According to r2SCAN+U, Ag$_{3}$MnP$_{2}$O$_{8}$ (P$\bar{1}$) has a CBM effective mass of 13.00 mₑ. According to DFT-r2SCAN, CdK$_{2}$SiO$_{4}$ (Pca2$_{1}$) has a cell volume per atom of 15.7 Å³ per atom. According to DFT-r2SCAN, Zr4MnRu3 (P4/mmm) has a Zr–Ru nearest-neighbor distance of 2.81 angstrom and a Zr–Mn nearest-neighbor distance of 2.89 angstrom. According to DFT-HSE06, AmCrSr$_{2}$O$_{6}$ (P2$_{1}$/c) has a theoretical band gap of 1.82 eV.